Computed values

Compound	Functional	Remark	Segregation energy from the same defect in bulk NiAl (negative if bound) [eV]
interstitial F diffusion along the Σ5 (210)[001] symmetric tilt boundary of CsCl-type NiAl	GGA-PBEsol	not checked against measurements	-2.04